Simulation summary

| compound | space group | case | functional | remark | result |
|---|---|---|---|---|---|
| Y$_{3}$C | Immm | Ca substitutional on Y (site 1 of 2), 1 in 27 | optB88-vdW | doubtful: it includes the strain energy of another functional's geometry | energy of substitution 0.53 eV |
| Al$_{2}$Ru$_{3}$TaTi$_{4}$ | P4mm | neutral Ti-site vacancy (site 4 of 4), 40-atom cell, from the pure elements | BEEF-vdW | doubtful: it includes the strain energy of another functional's geometry | formation energy E$_{f}$ 1.26 eV |
| AlAg$_{12}$Mg$_{3}$ | P4/mmm | neutral interstitial Al, 32-atom cell, from the pure elements | BLYP | doubtful: it includes the strain energy of another functional's geometry | formation energy E$_{f}$ 3.59 eV |
| YLiS$_{2}$(100) surface | I4$_{1}$/amd | 10.8 Å film | EV93 | - | VBM depth below vacuum 5.09 eV |
| Sc5Sb4S | I4/mmm | (110) surface, 11.4 Å film | v2-sregTM | - | workfunction 4.09 eV |
| Al8PAs5Sb2 | Pm | neutral As-on-Al antisite (site 2 of 8), 48-atom cell, from the pure elements | PBEsol+D3(BJ) | doubtful: it includes the strain energy of another functional's geometry | formation energy E$_{f}$ 2.07 eV |
| CaF$_{2}$ | P$\bar{6}$2m | neutral Ca-site vacancy (site 2 of 2), 27-atom cell | r²SCAN | - | mean radial displacement of the defect's first coordination shell (positive outward) 0.157 Å; largest host-atom relaxation distance 1.390 Å |
| Ag$_{8}$Sb(100) surface | I4/mmm | 17.4 Å film | HSE06 | doubtful: it includes the strain energy of another functional's geometry | γ$_{surf}$ 0.85 J m⁻² |